Computed values

crystal; symmetry; method; Hill shear modulus [GPa]; modulus of elasticity (Hill average) [GPa]; Poisson's ratio from the Hill-averaged bulk and shear moduli
aluminum oxyiodide (AlOI); Pmmn, orthorhombic; optB88-vdW; 29.56; 73.24; 0.239